Computed values

1. V_O with added S near the a-HfO$_{2}$/a-In$_{2}$O$_{3}$ interface, 0.0 angstroms inside the HfO$_{2}$ (amorphous) from interface 1: HSE06 (remark: one site in one model; its depth differs with its charge; this method missed its lab check) isotropic O-17 hyperfine coupling constant of the atom with the largest spin density, charge state +3 -79.4 MHz